Calculated properties

DFT (LDA) run on Fe-Co-Pb compound FeCoPb in P6₃/mmc finished: theoretical band-gap energy = 0.00 eV